Computed values

At the HSE06 level, PtAg₅ (P2/m) shows a volume per atom of 17.1 Å³ per atom.

According to AM05, WMoSn (I4/mmm) (4.5 GPa) has a volume per atom of 17.8 Å³ per atom.

At the HSE06 level, HfSc₂Au (P4/mmm) shows a volume per atom of 21.7 Å³ per atom.

According to AM05, TiTaGe (I4/mmm) has a volume per atom of 16.6 Å³ per atom.

According to TM, NbRu₂Ge (Fm-3m) has a volume per atom of 14.6 Å³ per atom.

At the HSE06 level, Y₂B₂O₄SeS (Cm) shows a volume per atom of 19.0 Å³ per atom.

According to HSE06+D3, Zr2TiS3H3Br3 (Cm) has a volume per atom of 17.3 Å³ per atom.

According to OFR2, PtAl₃ (P2₁/m) has a volume per atom of 15.4 Å³ per atom.

According to HSE06, TaAl₂W₃ (P4/mmm) has a volume per atom of 15.7 Å³ per atom.

At the PBEsol level, Ta₂W₃Ru₂ (R-3m) shows a volume per atom of 15.6 Å³ per atom.

At the AM05 level, HgIn₂Te₂Se₂ (P2) shows a volume per atom of 32.5 Å³ per atom.

According to PET-OMAD-S (machine-learned potential), PtNiSi4 (R-3m) has a volume per atom of 14.5 Å³ per atom.

At the HSE06 level, RuPt2 (Immm) shows a volume per atom of 14.5 Å³ per atom.

According to PET-OMat-S (machine-learned potential), Ga₇NAs₆ (R3m) has a volume per atom of 22.1 Å³ per atom.

According to HSE06+D3(BJ), HfTe₂ (P6₃mc) (1.5 GPa) has a volume per atom of 27.6 Å³ per atom.

According to PBEsol, LuZrF6 (Fm-3m) has a volume per atom of 18.9 Å³ per atom.